With r2SCAN, we obtain for AuIrLa₂Zn₄ (space group Amm2, orthorhombic) an unsigned quadrupole coupling constant (QCC) of Au of 383 MHz and a highest-frequency Au NQR line of 192 MHz.
With r2SCAN+U, we obtain for TiNbO4 (space group I-4m2) an unsigned quadrupole coupling constant (QCC) of Nb of 32.6 MHz and a highest-frequency Nb NQR line of 5.43 MHz.
With r2SCAN, we obtain for AuCuGa₂Zr₂ (space group P3m1, trigonal) an unsigned quadrupole coupling constant (QCC) of Au of 50.0 MHz and a highest-frequency Au NQR line of 25.0 MHz.